According to GFN1-xTB (tight binding), rhombohedral C5 Ge1 Si4 (R3m, No. 160) has a hole mass (harmonic mean over directions) of 0.683 m_e.
According to r²SCAN+rVV10, rhombohedral Al1 In1 O3 (R3m, No. 160) ((11-20) biaxial strain, ε_∥ = -3%, ε_⊥ = 0) (remark: doubtful) has a hole mass (harmonic mean over directions) of 1.568 m_e.
According to DFT (PBE), orthorhombic Ba1 K2 Si4 (Ima2, No. 46) has a hole mass (harmonic mean over directions) of 1.065 m_e.
At the DFT (PBEsol) level, monoclinic Cr1 Li1 S2 (C2/m, No. 12) shows a hole mass (harmonic mean over directions) of 1.528 m_e, a shear modulus (Hill average) of 45.17 GPa, a Young's modulus (Hill average) of 110.6 GPa, a largest spin moment on one atom of 2.656 μB, a Poisson's ratio (Hill average) of 0.225 and a longitudinal speed of sound in a polycrystal of 6.094 km/s. When Cr1 Li1 S2 (P-3m1) is measured, the ordered moment is 2.26 μB (for Cr, powder neutron diffraction).
According to DFT (LDA), rhombohedral In1 N5 Sc4 (R-3m, No. 166) has a hole mass (harmonic mean over directions) of 0.388 m_e.
At the DFT (LDA) level, TiSiC2 (R3m) shows a hole mass (harmonic mean over directions) of 1.360 m_e.
At the DFT (PBE) level, AgTaO3 (Pm-3m) (+4.5% biaxial strain in the (001) plane) shows a hole mass (harmonic mean over directions) of 1.614 m_e, an energy relative to the unstrained cell of 63.20 meV/atom and a mean in-plane stress, positive in tension of 16.48 GPa.
According to DFT (PBEsol), zinc-blende SiGe (F-43m) has a hole mass (harmonic mean over directions) of 0.146 m_e.
At the DFT (PBEsol) level, Pb3Zn2S3Se2 (R3m) shows a hole mass (harmonic mean over directions) of 0.649 m_e.
At the r²SCAN+D3(BJ)-ATM level, Al2Ga4P3As3 (P1) (-3% uniaxial strain along [010], other dimensions held) shows a hole mass (harmonic mean over directions) of 0.238 m_e, an energy relative to the unstrained cell of 10.17 meV/atom and a uniaxial stress, positive in tension of -5.139 GPa.
At the PBE+D3(BJ) level, trigonal Al1 As6 Ga5 (P3m1, No. 156) (remark: doubtful: the gap is so narrow that the bands may be inverted) shows a hole mass (harmonic mean over directions) of 0.050 m_e.
At the DFT (r2SCAN) level, cubic Ga2 O7 Si2 (Fd-3m, No. 227) (P = 6 GPa) shows a hole mass (harmonic mean over directions) of 1.476 m_e.
According to DFT (PBE), orthorhombic Ba3 Hf1 O9 Sn2 (Cmmm, No. 65) (remark: doubtful) has a hole mass (harmonic mean over directions) of 1.140 m_e.
At the rev-vdW-DF2 level, HfZr2S6 (P-3m1) (+2.25% shear strain between [1-100] and [11-20]) shows a hole mass (harmonic mean over directions) of 0.694 m_e, an energy relative to the unstrained cell of 1.985 meV/atom and a shear stress of 1.260 GPa.
At the GFN1-xTB (tight binding) level, α-Si3N4 ((11-20) biaxial strain, ε = -0.5%) (remark: doubtful) shows a hole mass (harmonic mean over directions) of 2.451 m_e.
According to MS2, Ga4AlN5 (I-4m2) (+1.5% biaxial strain in the (100) plane) has a hole mass (harmonic mean over directions) of 0.382 m_e.
At the DFT (r2SCAN) level, InAlN2 (Pna21) shows a hole mass (harmonic mean over directions) of 0.555 m_e.
At the DFT (PBEsol) level, orthorhombic Mg1 O2 Zn1 (Pmn21, No. 31) ((001) biaxial strain, ε_∥ = +2%, ε_⊥ = 0) shows a hole mass (harmonic mean over directions) of 0.803 m_e, an energy relative to the unstrained cell of 8.327 meV/atom and a mean in-plane stress, positive in tension of 5.678 GPa.
At the DFT (PBEsol) level, hexagonal Al1 C1 Ga1 O1 (P63mc, No. 186) shows a hole mass (harmonic mean over directions) of 0.523 m_e, a shear modulus (Hill average) of 91.62 GPa, a Young's modulus (Hill average) of 235.7 GPa, an elastic constant C11 of 322.3 GPa and an elastic constant C12 of 124.7 GPa.
According to DFT (PBEsol), monoclinic Al1 Ga3 O6 (Cm, No. 8) (+1.5% [001] uniaxial strain, lateral dimensions fixed) has a hole mass (harmonic mean over directions) of 3.464 m_e.
According to DFT (PBE), tetragonal K2 Nb1 O6 Ta1 (P4mm, No. 99) (+1.5% uniaxial deformation along [100]) (remark: doubtful) has a hole mass (harmonic mean over directions) of 1.570 m_e.
According to DFT (r2SCAN), trigonal C3 Hf1 Si2 (P3m1, No. 156) has a hole mass (harmonic mean over directions) of 0.384 m_e.
According to GFN1-xTB (tight binding), TiO2(B) (C2/m, No. 12) (-1% uniaxial deformation along [010]) (remark: doubtful) has a hole mass (harmonic mean over directions) of 3.242 m_e. As measured, unstrained TiO2 (anatase, I41/amd) has a hole mass of 0.8 m_e.
At the PBE+D3(BJ) level, cubic F1 K3 Te1 (Pm-3m, No. 221) ((001) biaxial strain, ε = -2.4%) shows a hole mass (harmonic mean over directions) of 0.640 m_e, an energy relative to the unstrained cell of 6.058 meV/atom and a mean in-plane stress, positive in tension of -1.492 GPa.